| compound | space group | case | functional | electronic DOS in a window of about ±0.2 eV centered on the Fermi energy [states/eV per atom] |
|---|---|---|---|---|
| NbSi | P213 | (001) surface, 10.0 Å film | PBEsol | 0.586 |